- La₅Ti₂O₁₂ [C2/m, no. 12]: r²SCAN average atomic basin volume of lanthanum from Bader analysis 18.8 Å3, average atomic basin volume of titanium from Bader analysis 7.0 Å3, average atomic basin volume of oxygen from Bader analysis 15.0 Å3
- BaCaSe2 [R3m]: r2SCAN+rVV10 average atomic basin volume of barium from Bader analysis 28.3 Å3, average atomic basin volume of calcium from Bader analysis 14.3 Å3, average atomic basin volume of selenium from Bader analysis 39.7 Å3
- Ag₆F₅ [C2/m, no. 12]: r²SCAN average atomic basin volume of silver from Bader analysis 16.6 Å3, average atomic basin volume of fluorine from Bader analysis 11.7 Å3
- LaTiAlGe₂ [I4̄m2, no. 119]: r²SCAN average atomic basin volume of lanthanum from Bader analysis 22.7 Å3, average atomic basin volume of titanium from Bader analysis 12.5 Å3, average atomic basin volume of aluminum from Bader analysis 11.7 Å3, average atomic basin volume of germanium from Bader analysis 27.3 Å3
- BaSrIr₂Si₂ [P4mm, no. 99]: r2SCAN+rVV10 average atomic basin volume of barium from Bader analysis 35.0 Å3, average atomic basin volume of strontium from Bader analysis 28.5 Å3, average atomic basin volume of iridium from Bader analysis 22.6 Å3, average atomic basin volume of silicon from Bader analysis 23.3 Å3
- YPtCu [Cmcm, no. 63]: r²SCAN average atomic basin volume of yttrium from Bader analysis 14.8 Å3, average atomic basin volume of platinum from Bader analysis 25.6 Å3, average atomic basin volume of copper from Bader analysis 15.4 Å3
- Na2Ca3Br6Cl2 [R-3m]: r2SCAN+rVV10 average atomic basin volume of sodium from Bader analysis 10.4 Å3, average atomic basin volume of calcium from Bader analysis 13.4 Å3, average atomic basin volume of bromine from Bader analysis 42.3 Å3, average atomic basin volume of chlorine from Bader analysis 35.2 Å3
- Sc₅HfAl₂ [Pbam, no. 55]: r²SCAN average atomic basin volume of scandium from Bader analysis 15.0 Å3, average atomic basin volume of hafnium from Bader analysis 30.8 Å3, average atomic basin volume of aluminum from Bader analysis 33.1 Å3
- SrPtPuO₆ [P3̄1c, no. 163]: r²SCAN average atomic basin volume of strontium from Bader analysis 17.8 Å3, average atomic basin volume of platinum from Bader analysis 12.5 Å3, average atomic basin volume of plutonium from Bader analysis 14.1 Å3, average atomic basin volume of oxygen from Bader analysis 15.1 Å3
- Np₂O₂Br₅ [C2/m, no. 12]: r2SCAN+U average atomic basin volume of neptunium from Bader analysis 17.8 Å3, average atomic basin volume of oxygen from Bader analysis 16.4 Å3, average atomic basin volume of bromine from Bader analysis 36.7 Å3
- V₅Te₈ [P3̄m1, no. 164]: r2SCAN+rVV10 average atomic basin volume of vanadium from Bader analysis 11.8 Å3, average atomic basin volume of tellurium from Bader analysis 33.5 Å3
- Hf₂Fe₅AlB₂ [P4/mbm, no. 127]: r²SCAN average atomic basin volume of hafnium from Bader analysis 12.1 Å3, average atomic basin volume of iron from Bader analysis 13.1 Å3, average atomic basin volume of aluminum from Bader analysis 8.2 Å3, average atomic basin volume of boron from Bader analysis 8.9 Å3
- C₁₀H₁₁BrO₃ [Cc, no. 9]: r2SCAN+rVV10 average atomic basin volume of carbon from Bader analysis 8.8 Å3, average atomic basin volume of hydrogen from Bader analysis 6.3 Å3, average atomic basin volume of oxygen from Bader analysis 13.2 Å3, average atomic basin volume of bromine from Bader analysis 36.1 Å3
- C17H15N3O4S [P-1]: r2SCAN+rVV10 average atomic basin volume of carbon from Bader analysis 10.2 Å3, average atomic basin volume of hydrogen from Bader analysis 6.3 Å3, average atomic basin volume of oxygen from Bader analysis 16.8 Å3, average atomic basin volume of nitrogen from Bader analysis 11.7 Å3, average atomic basin volume of sulfur from Bader analysis 5.9 Å3
- PuBrF₂ [Cmcm, no. 63]: r2SCAN+U average atomic basin volume of plutonium from Bader analysis 18.0 Å3, average atomic basin volume of bromine from Bader analysis 32.9 Å3, average atomic basin volume of fluorine from Bader analysis 12.7 Å3
- Sc₂RhAl₃ [P6₃/mmc, no. 194]: r²SCAN average atomic basin volume of scandium from Bader analysis 12.1 Å3, average atomic basin volume of rhodium from Bader analysis 33.1 Å3, average atomic basin volume of aluminum from Bader analysis 15.2 Å3